Crystal & Space group & Method & Result \\
\hline
V₆PdAl & Pm-3, No. 200 & DFT (r2SCAN) & volume per atom 14 Å3/atom \\
PtV2S6 & C2/m & r²SCAN+rVV10 & vanadium electric field gradient (V_zz) 4.31 ×10²¹ V/m²; asymmetry parameter η of the V EFG tensor 0.60; V quadrupolar coupling magnitude 5.42 MHz; max. NQR freq. (V) 1.12 MHz \\
Co₂NiPt & P4/mmm, No. 123 & DFT (r2SCAN) & net spin moment 1.3 Bohr magnetons per atom \\
BaScZn10 & Pmmm & DFT (r2SCAN) & plasma frequency 4.26 eV; rms Fermi velocity ⟨v_F²⟩^(1/2) 5.75 ×10⁵ m/s; interconnect figure of merit ρλ 17.2 ×10⁻¹⁶ Ω m²; plasma frequency along the direction where it is lowest 3.29 eV; highest plasma frequency ω_p in any direction 5.11 eV; resistivity scaling figure of merit ρλ for the best axis 13.5 ×10⁻¹⁶ Ω m² \\
NaNp₂F₉ & Pnma, No. 62 & r²SCAN+U & Np-projected spin moment magnitude from a calculation with spin-orbit coupling 2.51 μB; net spin magnetic moment including spin–orbit interaction 5.74 μB per formula unit \\
Rb₂ScUSe₄ & P2/m, No. 10 & r²SCAN+rVV10 & shortest Sc–Se distance 2.76 Å; shortest U–Se distance 2.92 Å; shortest Rb–Se distance 3.34 Å \\
Y₆PSe₅ & C2/m, No. 12 & DFT (r2SCAN) & Y 4d projected DOS at the Fermi level (states/eV per Y atom) 0.67; P 3p projected DOS at the Fermi level (states/eV per P atom) 0.036; Se 4p projected DOS at the Fermi level (states/eV per Se atom) 0.062 \\
Pd5IrSe12 & C2/m & r²SCAN+rVV10 & plasma frequency 1.98 eV; rms Fermi velocity ⟨v_F²⟩^(1/2) 3.89 ×10⁵ m/s; interconnect figure of merit ρλ 52.3 ×10⁻¹⁶ Ω m²; plasma frequency along the direction where it is lowest 1.54 eV; highest plasma frequency ω_p in any direction 2.19 eV; resistivity scaling figure of merit ρλ for the best axis 43.4 ×10⁻¹⁶ Ω m² \\